r2SCAN+rVV10 predicts that centrosymmetric orthorhombic (Pbcn) Hf0.5Zr0.5O2 with Sr dopants on 3.12% and Ta dopants on 6.25% of the metal sites (0 GPa, Zr15Hf14Ta2SrO64 quasirandom supercell, single configuration) has a Bader charge of Ta (average) of 3.05 e, a Bader charge of Hf (average) of 2.73 e, a Bader charge of Zr (average) of 2.70 e, a Bader charge of Sr (average) of 1.60 e and a Bader charge of O (average) of -1.35 e.

r2SCAN+rVV10 predicts that P42/nmc tetragonal Hf0.5Zr0.5O2 containing 6.25% calcium and 12.5% tantalum on the metal sites (0 GPa, Hf13Zr13Ta4Ca2O64 quasirandom supercell, single configuration) (remark: the tetragonal cell is distorted, and is tetragonal only on average) has a Bader charge of Ta (average) of 3.02 e, a Bader charge of Hf (average) of 2.73 e, a Bader charge of Zr (average) of 2.69 e, a Bader charge of Ca (average) of 1.60 e and a Bader charge of O (average) of -1.34 e.